Calculated properties

3R-niobium diselenide in R3m was studied in r2SCAN+D3, where its formation energy equals -1.00 eV/atom. Within an optimally tuned hybrid (PBE-based), chalcopyrite BeSnP2 is found to have a tuned short-range Hartree–Fock exchange fraction of 21.4 % and a spatial spread of the Wannier orbital on which the hybrid functional is tuned of 7.75 Å². The (111) surface of Sr2ErBiO6 in P21/c (on: cation) was studied in r2SCAN (remark: with the NH3 split), where its ΔE_ads(NH3) at a metal/metalloid cation site equals -1.38 eV. Within r2SCAN, MnP-type NiSi in Pnma is found to have a formation energy of the most stable exchange antisite pair of 2.69 eV. BiVO4 (bismuth orthovanadate) in Pbcn was studied in r2SCAN, where its separation between the self-trapped electron level and the bottom of the conduction band equals 1.52 eV and its self-trapping energy E_ST for electrons equals 0.60 eV. Within r2SCAN, the (31-3) surface plane of terbium palladium germanide Tb2PdGe2 in C2/m is found to have a surface formation energy of 1.14 J/m^2. TiVCu intermetallic in P4/nmm was studied in r2SCAN, where its K_0 equals 128 GPa. Within r2SCAN+rVV10, the (100) surface plane of strontium copper oxide SrCu2O2 in I41/amd is found to have an ionization potential (IP) of 3.82 eV. the indium gallium selenide InGaSe3 in P61 was studied in r2SCAN+rVV10, where its atomic volume equals 26.5 A^3/atom. Within r2SCAN, BaAg2GeTe4 in I222 is found to have a modulus of elasticity in shear of 11 GPa and a Young modulus of 29 GPa. Within HSE06, K3TaSe4 in I-43m is found to have a calculated energy gap of 2.81 eV. Tm2SnTe in I41/amd was studied in r2SCAN+rVV10 (remark: 4f moments left out), where its magnetization M equals 0.00 Bohr magnetons per atom. Within a hydrogen-like model (on r2SCAN+rVV10's band mass), a Zn-for-Ga substitution in delta-gallium(II) selenide in P63mc (remark: a hydrogen-like estimate) is found to have an ionisation energy of the defect's deepest level with respect to the closer band edge of 0.06 eV and an acceptor energy level E_A measured from the top of the valence band of 0.06 eV. Within r2SCAN, the (0001) surface plane of zirconium aluminum carbide ZrAl8C7 in R-3m is found to have a surface formation energy of 1.20 J/m^2. Ca2Ni6P3 in P-62m was studied in r2SCAN, where its atomic volume equals 14.0 A^3/atom. Bi7Ru16AsO48 in Cm was studied in r2SCAN, where its modulus of elasticity in shear equals 57 GPa and its Young modulus equals 149 GPa.